DFT results

Within r²SCAN, the (100) surface of W2NiP3 (C2/m) (ending in P over W2P) is found to have a work function φ of 4.7 eV.

the monoclinic niobium molybdenum oxide Nb3MoO8 (001) surface (Cm, #8) (outermost layer O, subsurface O and NbMoO) was studied in r²SCAN, where its work function φ equals 3.3 eV.

the tetragonal vanadium antimonide V5Sb4 (110) surface (I4/m, #87) (outermost layer Sb, subsurface V) was studied in r²SCAN, where its work function φ equals 4.6 eV.

Within r²SCAN, a (11-21)-oriented surface of hexagonal Ca3Mg3In2Ga intermetallic (P-62m, #189) (outermost layer Mg, subsurface Ga) is found to have a work function φ of 3.7 eV.

Within r²SCAN, the rhombohedral platinum silver boride PtAgB (10-11) surface (R-3m, #166) (outermost layer Ag, subsurface B) is found to have a work function φ of 4.9 eV.

Within r²SCAN, the tetragonal barium molybdenum oxide Ba4Mo3O10 (103) surface (I4/mmm, #139) (outermost layer O, subsurface MoO, O, BaO, MoO and O) is found to have a work function φ of 3.1 eV.

Within r²SCAN, the (110) surface of EuCu4Al8 (I4/mmm) (ending in EuCu2 over 2 Al) is found to have a work function φ of 2.8 eV.

Within r²SCAN, the (100) surface of Ba2Pd4In3Sn (P-4m2) (ending in BaPd2In2 over BaPd2InSn) is found to have a work function φ of 3.5 eV.

Within r²SCAN, the cubic manganese cobalt boride Mn2Co21B6 (100) surface (Fm-3m, #225) (outermost layer half a plane of Mn, subsurface B) is found to have a work function φ of 4.3 eV.

Within r²SCAN, the (110) surface of Fe5Si2B (I4/mcm) (ending in Fe2Si2 over 2 Fe) is found to have a work function φ of 4.6 eV.

Within r²SCAN, a (0001)-oriented surface of hexagonal HoCuIn intermetallic (P-62m, #189) (outermost layer Cu2In3, subsurface Ho3Cu) is found to have a work function φ of 4.3 eV.

The (01-12) surface of SrPt2Al (R-3m) (ending in Pt2Al over Sr) was studied in r²SCAN, where its work function φ equals 3.4 eV.

The (001) surface of Ta3GeN (Cmcm) (ending in TaGe over Ta) was studied in r²SCAN, where its work function φ equals 3.8 eV.

the rhombohedral CdInSbS (0001) surface (R3m, #160) (outermost layer Sb, subsurface In) was studied in r²SCAN+rVV10, where its work function φ equals 5.7 eV.

Within r²SCAN, the (11-21) surface of Zr3Cu4Si2 (P-62m) (ending in 2 Si over 2 Zr) is found to have a work function φ of 4.3 eV.

The (10-11) surface of Zr2CO (R-3m) (ending in half a plane of O over Zr) was studied in r²SCAN, where its work function φ equals 3.0 eV.

the orthorhombic titanium aluminum carbide Ti3AlC (001) surface (Cmcm, #63) (outermost layer Ti, subsurface C) was studied in r²SCAN, where its work function φ equals 3.8 eV.

the tetragonal chromium germanide Cr5Ge3 (110) surface (I4/mcm, #140) (outermost layer half a plane of Ge, subsurface Cr2Ge) was studied in r²SCAN, where its work function φ equals 4.8 eV.

Within r²SCAN+rVV10, the (0001) surface of La2Al2I (P63/mmc) (ending in I over La) is found to have a work function φ of 4.6 eV.

Within r²SCAN, the monoclinic tungsten arsenide W2As3 (001) surface (C2/m, #12) (outermost layer WAs, subsurface As) is found to have a work function φ of 4.5 eV.

the hexagonal thulium manganese germanide TmMnGe (11-20) surface (P-62m, #189) (outermost layer 2 Mn, subsurface 3 Ge) was studied in r²SCAN, where its work function φ equals 3.7 eV.

A (0001)-oriented surface of rhombohedral LaMg2Al9 intermetallic (R-3m, #166) (outermost layer half a plane of Al, subsurface Mg) was studied in r²SCAN, where its work function φ equals 4.0 eV.

Within r²SCAN, the (118) surface of BaPd2SbP (I4/mmm) (ending in Ba over Pd) is found to have a work function φ of 3.5 eV.

the monoclinic iron aluminum boride Fe3Al2B2 (100) surface (P2/m, #10) (outermost layer Al, subsurface Fe and FeAlB) was studied in r²SCAN, where its work function φ equals 4.3 eV.

the tetragonal barium rhodium oxide Ba2RhO4 (101) surface (I4/mmm, #139) (outermost layer O, subsurface Ba) was studied in r²SCAN, where its work function φ equals 3.7 eV.

The (111) surface of half-Heusler MgCuSb (F-43m) (ending in half a plane of Mg over Cu) was studied in r²SCAN, where its work function φ equals 3.0 eV.

Within r²SCAN, the half-Heusler MgCuSn (100) surface (outermost layer MgSn, subsurface Cu) is found to have a work function φ of 4.0 eV.

Within r²SCAN, the monoclinic barium yttrium cobalt oxide Ba4YCo3O12 (001) surface (C2/m, #12) (outermost layer 3 O, subsurface Ba) is found to have a work function φ of 4.6 eV.

Within r²SCAN, the (010) surface of Mn2CoSn3 (Cmmm) (ending in Sn over 2 Mn) is found to have a work function φ of 4.2 eV.

the rhombohedral Hf5CN4 (10-110) surface (R-3m, #166) (outermost layer Hf5CN4, subsurface Hf5CN4) was studied in r²SCAN, where its work function φ equals 2.3 eV.

Within r²SCAN, the monoclinic Sc5SiS5 (20-1) surface (C2/m, #12) (outermost layer Sc3SiS2, subsurface Sc2S3) is found to have a work function φ of 3.8 eV.

Within r²SCAN, the tetragonal molybdenum silicide Mo3Si4 (110) surface (I4/mmm, #139) (outermost layer Mo3Si4, subsurface Mo3Si4) is found to have a work function φ of 4.3 eV.